Simulation summary

| Formula | Space group | Case | Method | Remark | Result |
|---|---|---|---|---|---|
| O-vacancy defect in a-In-Ga-Zn-O of metal composition In:Ga:Zn = 1:1:4 (atomic) | - | 156-atom model no. 3 | HSE06 hybrid DFT | a learned potential made the glass; not checked against measurements; the RPA puts such levels lower in energy | energy of the conduction band minimum relative to the (+2/0) transition level, between each charge state's most favourable site 0.01 eV |
| amorphous SiO₂ with an areal OH density of 4.1 groups/nm² | - | reaction O-SiCl3* + H2O → O-SiCl2(OH)* + HCl (co-reactant's ligand exchange; following O-H* + SiCl4 → O-SiCl3* + HCl; the grafted Si is bonded to one O of the surface), surface supercell of 1.45 nm² | r2SCAN+rVV10 | one patch of a glass that a learned potential made | Si-O bond length of the newly formed bond in the product 1.62 Å; H-O bond length of the newly formed bond in the product 0.97 Å |
| InP | - | vacancy–O complex (V_In–O_P), net charge -2 e | r2SCAN meta-GGA | - | average net Bader charge of 3 indium atoms at a distance of 2.8 Å from the defect centre 1.02 e; average net Bader charge of 3 phosphorus atoms at a distance of 3.1 Å from the defect centre -0.68 e; average net Bader charge of 6 indium atoms at a distance of 4.3 Å from the defect centre 0.79 e; average net Bader charge of 3 phosphorus atoms at a distance of 5.0 Å from the defect centre -0.84 e; average net Bader charge of 2 indium atoms at a distance of 5.4 Å from the defect centre 0.80 e |
| gaseous Ru(PhEt)(dmbd)⁺ | - | doublet, cation of: (2,3-dimethylbutadiene)(ethylbenzene)ruthenium | ωB97X-D3(BJ) | - | length of the shortest bond between central Ru and ligand C 2.138 Å; maximum centre-to-ligand Ru–C distance 2.285 Å; PhEt-Ru-dmbd angle 161 degrees |
| wurtzite GaN | P63mc | vacancy of Ga, charge 0, spin 3/2, about C3v symmetry, nucleus: Ga with 4 N at 1.92 to 1.96 Å, 1.92 Å from the atom with the most spin, mean of 6 alike | PBEsol on HSE06 geometries | - | ⁶⁹Ga quadrupolar coupling constant CQ 8.87 MHz; Voronoi atomic spin population ρ 0.000 electrons |
| elementary step HN(CH₃)₂* + * → N(CH₃)₂* + H* on Mo(321) | - | - | rev-vdW-DF2 | this method missed its lab check | energy barrier for the surface reaction from the adsorbed initial state 0.64 eV; transition-state energy referenced to the vapour-phase reactant -0.79 eV |
| Mn-decorated Σ3(111)/[11̄0] coherent twin GB in fcc-Cu | - | segregant areal density 1.51 nm^-2 | RPBE | the same calculation in r2SCAN missed its lab check; the solute's site lies off the boundary plane | minimum segregation energy over all sites, relative to the most stable bulk Cu site (negative if bound) 0.02 eV |
| H loss from cyclo[CH(O)CH₂CH₂CHCHCH₂CH₂CH]* to the surface, giving cyclo[CCH₂CH₂CH(O)CHCH₂CH₂CH]* + H*, on Ru(0001) | - | - | harmonic transition-state theory on r2SCAN+rVV10//rev-vdW-DF2 | the same calculation in rev-vdW-DF2 missed its lab check on barriers | log10 k_fwd (s⁻¹) at 200 °C 12.6; log10 k_fwd (s⁻¹) at 300 °C 12.7; log10 k_fwd (s⁻¹) at 400 °C 12.8; log10 kb (s⁻¹ per site, unit coverages) at 300 °C 7.3 |
| Si₂ON₂ | No. 36 | F at the O position (F_O) | HSE06 hybrid DFT | the carriers may be the host's own; a further charge may be stable; this method missed its lab check | highest thermodynamically stable charge state 1 e |
| underdense amorphous InGaZnO₄ of density 4.75 g/cm³ | - | O atom (bonded to 1 In and 3 Zn; 2.75 Å from the defect) at an O vacancy holding two H (charge 0; as two H on metals; the missing O was bonded to 1 Ga and 2 Zn; nearest metals Ga at 1.8 Å, Zn at 2.0 Å, Zn at 2.8 Å, In at 2.9 Å and Ga at 3.7 Å) | r2SCAN meta-GGA | not checked against measurements; a learned potential made the glass; with the core hole its sign may differ | initial-state chemical shift of the O 1s binding energy from its mean in the defect-free film 0.06 eV; O 1s binding energy shift without final-state effects, relative to the same atom in the absence of the defect 0.03 eV |
| amorphous In-Ga oxide (In:Ga = 1:5) | - | O atom (bonded to 2 In and 1 Ga; 3.25 Å from the defect) at interstitial H (charge +1; as a hydroxyl; nearest metals Ga at 2.4 Å, Ga at 2.6 Å, In at 2.7 Å, Ga at 2.9 Å and Ga at 3.6 Å) | LAK on r2SCAN geometries | such values missed their lab check; a learned potential made the glass | ¹⁷O quadrupolar coupling constant C_Q 5.29 MHz |
| gaseous [Al(vinyl)3]2 | - | - | PBE0-D3(BJ) | - | shortest Al-C distance, centre to ligand 1.957 Å; r_max(Al–C), central atom to ligand 2.125 Å; intrinsic atomic orbital charge on the central Al 0.97 e; central-atom Al charge from Bader charge analysis 2.34 e; d(M···M), M = central atom 2.613 Å |
| IrSi | No. 62 | H interstitial migration, [100] direction, where diffusion is slowest, tunnelling not included | r2SCAN + harmonic transition-state theory | not checked against measurements | log10 of the diffusion coefficient in m²/s at 100 °C -13.2; log10 of the diffusion coefficient in m²/s at 400 °C -10.2; log10 of the diffusion coefficient in m²/s at 800 °C -8.8; diffusion activation energy Q (from the slope of the Arrhenius plot at 400 °C) 0.49 eV; base-10 logarithm of the Arrhenius prefactor for diffusion in m²/s at 400 °C -6.5 |
| wurtzite ZnO with Ca on 8.33% of the cation sites | - | stress-free, one quasi-random Zn44Ca4O48 cell | HSE06 hybrid DFT | not checked against measurements | ε11^S (static, ⊥ c) 8.08; static dielectric constant along c at fixed strain 9.26 |
| thermal ALD of Mo₃Si on Si-terminated Mo₃Si(110) using MoOCl₄ and then SiH₃CH₃ | - | doses: 10 Pa for 2 s then 100 Pa for 10 s, with 5 s purges | a mean-field microkinetic model on rev-vdW-DF2 (worse than guessing on published processes) | this model missed its lab check; some by-products' volatility is assumed; saturation is unsure, as dense layers rebuild the surface; no growth of Mo3Si, with solid C favoured; that may be false, as this functional puts deposition too far uphill; not yet steady | net Mo growth per cycle at 100 °C 0.00 atoms/nm²; net Si growth per cycle at 100 °C 0.00 atoms/nm² |
| the reactant complex of the gas-phase reaction Hf(CH3O)3Cp + C6H5OH → Hf(OC6H5)(CH3O)3 + CpH | - | singlet; second reactant: a molecular model of a phenolic hydroxyl; surface modeled: an oxidised carbon mask, or a resist | ωB97X-D3(BJ) | - | entropy change from the isolated reactants at 298 K and 1 bar -193.0 J/(mol K); Hirshfeld fragment charge (first reactant) 0.06 e |
| α-AlF₃ | - | B interstitial (Bᵢ), dopant-favourable growth limit, μ_B − μ_B(elemental) = 0 eV | r2SCAN with HSE06 band edges | a lower state may be missing; an unsure finite-size correction; not checked against measurements | ΔEf(q = +3) with the Fermi energy at the VBM -10.79 eV; ΔEf(q = +2) with the Fermi energy at the VBM -5.38 eV; ΔEf(q = -3) with the Fermi energy at the VBM 35.18 eV |
| Pd₂Al₃ | No. 164 | randomly distributed Pd vacancies, mean over directions with stationary atoms, defect-to-lattice-site ratio 6.0:100, or 15% of the palladium positions | PBEsol + Kubo-Greenwood | not checked against measurements; over 15% unsure, as the sampled cells differ | ρ_res 26.0 uOhm cm; concentration-normalised residual resistivity of the defects 4.3 μΩ cm per % of sites |
| SiH₂* on NiSi(010) (Ni/Si termination, cell with b < a < c) | - | - | rev-vdW-DF2 | this method missed its lab check | formation energy relative to SiH₄(g) and H₂(g) -1.14 eV |
| a-Al₂O₃ slab with 7.2 surface OH per nm² | - | reaction Mo(CO)6 → Mo(CO)5* + CO at a full inhibitor layer of benzenethiol (bound by PhSH + OH* → C6H5S* + H2O; 2.7 per nm²), less one molecule per cell,, 1.11 nm² supercell, gas pressure 10 Pa | transition-state theory on r2SCAN+rVV10 | not checked against measurements; one patch of a glass that a learned potential made; the slab has a lower form; with estimated vibrations | log10 of the first-order pre-exponential factor for reaction of the adsorbed species in s⁻¹ at 250 °C 13.1; common logarithm of the forward reaction rate coefficient (per second, from the adsorbed state) at 250 °C -2.0 |
| CH₂CCH₂* on Al-terminated θ-CuAl₂(001) | - | - | RPBE//rev-vdW-DF2 | the same calculation in rev-vdW-DF2 missed its lab check | adsorbate binding energy (negative = attractive) -1.44 eV; formation energy relative to CH₄(g) and H₂(g) 3.41 eV |
| Si | - | Nb at a substitutional site (Nb_Si), charge state +1, off-center Nb, free-carrier scattering neglected, defect concentration 1×10²⁰ cm⁻³ | r2SCAN + T-matrix and Boltzmann transport | this method missed its lab check on dopants that give free carriers | phonon heat conductivity at a temperature of 200 K 92.4 W m-1 K-1; phonon heat conductivity at a temperature of 400 K 51.5 W m-1 K-1; phonon heat conductivity at a temperature of 600 K 37.3 W m-1 K-1 |
| isolated system of one neutral oxygen atom and one neutral titanium atom | - | lowest electronic state found, head-on collision, vs. center-of-mass energy | scalar-relativistic LDA | not checked against measurements | distance of closest approach at 1 eV 1.153 Å; distance of closest approach at 3 eV 1.123 Å; distance of closest approach at 10 eV 1.043 Å; distance of closest approach at 30 eV 0.909 Å; distance of closest approach at 100 eV 0.726 Å; distance of closest approach at 300 eV 0.554 Å |
| polar o-HfO₂ with 9.38% of the cations replaced by Ca and 4.69% of the O sites left vacant as compensation | - | unstressed, disorder represented by a single Hf₂₉Ca₃O₆₁ quasirandom cell | HSE06 hybrid DFT | not checked against measurements; the polar phase is strongly distorted; a more distorted form of the stress-free polar phase is lower | a-axis length 5.211 Å; unit-cell parameter b 5.076 Å; unit-cell dimension along the c axis 5.114 Å |
| bare C54-TiSi2(001) | - | intact adsorbed acetone, coverage 0.64 per nm² | r2SCAN on r2SCAN+rVV10 geometries | the thin slab distorts; the surface is metastable, as it has a lower form | work function Φ of the adsorbate/substrate system 3.56 eV |
| gas-phase reaction CH3C(CH2)NC(CH3)NCCH2 → CH3C(CH2)NCCH3 + CH2CN | - | - | a collision-limit estimate on ωB97M-V//PBE0-D3(BJ) with Lindemann falloff | not checked against measurements | log10(k_max / s⁻¹) at 300 °C in 100 Pa N₂, with k_max an upper bound on the rate constant -2.3 |
| Mn on Hf's site in free-standing monolayer 1T-HfS2 | - | - | HSE06 hybrid DFT | such values missed their lab check | (0/-1) level relative to the valence band maximum 1.00 eV; (0/-1) level's depth below the conduction band minimum 1.18 eV; ε(0/-1) vs. vacuum -6.06 eV; (-1/-2) level relative to the valence band maximum 1.69 eV; (-1/-2) level's depth below the conduction band minimum 0.49 eV; ε(-1/-2) vs. vacuum -5.37 eV |
| (101̄0)-cut slab of B4 (wurtzite, P63mc) ZnO with 6 cationic layers and vacuum on both sides | - | (2×1) surface cell of 34 Å², 2 HCl adsorbed per side | LDA on r2SCAN+rVV10 geometries | not checked against measurements; sensitive to the arrangement of H | size of the vacuum-level shift from one face to the other 0.00 eV |
| TiHI3 adsorbed on Al-terminated γ-TiAl(110) | - | - | RPBE//rev-vdW-DF2 | the same calculation in rev-vdW-DF2 missed its lab check | E_f [reference phases: Ti(s), HI(g), H₂(g)] -4.84 eV |
| amorphous multicomponent oxide with In, Ga and Zn cations in a mole ratio of 1:3:2 | - | Ga atom (bonded to 4 O; 3.24 Å from the defect) at an O vacancy holding two H (charge 0; as two H on metals; the missing O was bonded to 2 In and 1 Ga; nearest metals In at 1.8 Å, Ga at 1.8 Å, In at 2.3 Å, Ga at 3.1 Å and Ga at 3.2 Å) | HSE06 on r2SCAN geometries | such values missed their lab check; a learned potential made the glass | C_Q (e²qQ/h) of ⁷¹Ga 23.7 MHz |
| first TS of the aqueous Si(NH₂)₃-NHSi(CH₃)₃ + HF reaction (Si-N bond breaking, cluster model of SiCN) | - | 3 further explicit waters, etchant at 1 mol/L, associative path; at this point: Si-F forms | B3LYP-D4/C-PCM | - | Si–N(leaving group) distance 1.734 Å; imaginary frequency (absolute value) 137 cm^-1; bond-forming Si–F distance 2.249 Å; angle between the incoming and leaving groups at the reaction center 175 degrees |
| the gas-phase ion-pair formation e⁻ + GaCl(OH) → Ga(OH)⁺ + Cl⁻ + e⁻ | - | - | B2GP-PLYP-D3(BJ)//ωB97X-D3(BJ) | not checked against measurements | thermochemical threshold at 0 K 8.18 eV |